crystal & case & theory & remark & result \\
\hline
a-InGaZnO (In:Ga:Zn = 1:1:2) & O atom (bonded to 1 Ga and 2 Zn; to 1 Ga and 3 Zn without the defect; 1.80 Å from the defect) at an O vacancy holding two H (charge +2; as one H on metal and a hydroxyl; the missing O was bonded to 2 In and 2 Zn; nearest metals Zn at 1.9 Å, In at 2.2 Å, In at 2.5 Å, Zn at 2.6 Å and Ga at 3.3 Å) & HSE06 on r2SCAN geometries & such values missed their lab check; a learned potential made the glass & oxygen-17 quadrupolar coupling C_Q 4.42 MHz \\
a-InGaZnO (In:Ga:Zn = 3:2:1) & O atom (bonded to 3 In and 1 Zn at 2.12 to 2.24 Å), quenched structure 4, no defects & LAK on r2SCAN geometries & such values missed their lab check; a learned potential made the glass & oxygen-17 quadrupolar coupling C_Q 3.13 MHz \\
a-InGaZnO (In:Ga:Zn = 2:1:2) & O atom (bonded to 3 In and 1 Zn; 3.45 Å from the defect) at an O vacancy (charge 0; the missing O was bonded to 2 In and 2 Ga; nearest metals In at 1.9 Å, Ga at 2.1 Å, Ga at 2.2 Å, In at 2.4 Å and Zn at 2.9 Å) & LAK on r2SCAN geometries & such values missed their lab check; a learned potential made the glass; it may ionize in a larger cell & oxygen-17 quadrupolar coupling C_Q 4.14 MHz \\
non-crystalline In-Zn oxide of metal composition In:Zn = 5:1 & O atom (bonded to 3 In at 2.07 to 2.14 Å), quenched structure 3, no defects & LAK on r2SCAN geometries & such values missed their lab check; a learned potential made the glass & oxygen-17 quadrupolar coupling C_Q 4.67 MHz \\
a-InGaZnO (In:Ga:Zn = 5:1:6) & O atom (bonded to 3 In and 1 Zn; 2.75 Å from the defect) at an O vacancy with one H 2.6 Å away (charge -1; as H on metal; the missing O was bonded to 2 In and 2 Zn; the metals nearest to the vacant site are In at 1.6 Å, In at 1.9 Å, Zn at 2.6 Å, Zn at 2.7 Å and Zn at 2.9 Å) & DFT (r2SCAN) & such values missed their lab check; a learned potential made the glass; it may ionize in a larger cell; metals trap two of the electrons, and in HSE06 such forms are almost never as stable as charge +1 & oxygen-17 quadrupolar coupling C_Q 1.67 MHz; EFG tensor asymmetry 0.77 \\
non-crystalline In-Ga oxide of metal composition In:Ga = 2:1 & O atom (bonded to 4 In at 2.13 to 2.32 Å) (the lower in coupling of 2 such), quenched structure 3, no defects & LAK on r2SCAN geometries & such values missed their lab check; a learned potential made the glass & oxygen-17 quadrupolar coupling C_Q 2.01 MHz \\
a-InGaZnO (In:Ga:Zn = 1:2:1) & O atom (bonded to 2 In and 2 Ga; 2.39 Å from the defect) at an O vacancy with one H 3.5 Å away (charge -1; as H on metal; the missing O was bonded to 1 In and 2 Ga; the metals nearest to the vacant site are In at 1.5 Å, Ga at 1.7 Å, In at 2.6 Å, Ga at 2.9 Å and Ga at 3.2 Å) & HSE06 on r2SCAN geometries & such values missed their lab check; a learned potential made the glass; metals trap two of the electrons, and in HSE06 such forms are almost never as stable as charge +1 & oxygen-17 quadrupolar coupling C_Q 3.00 MHz \\
non-crystalline Ga-Zn oxide of metal composition Ga:Zn = 1:5 & O atom (bonded to 1 Ga and 2 Zn; 2.96 Å from the defect) at interstitial H (charge -1; as H on metal; nearest metals Zn at 1.7 Å, Zn at 2.0 Å, Zn at 2.4 Å, Zn at 2.5 Å and Zn at 2.9 Å) & HSE06 on r2SCAN geometries & such values missed their lab check; a learned potential made the glass; usually not the lowest form at this charge & oxygen-17 quadrupolar coupling C_Q 5.35 MHz \\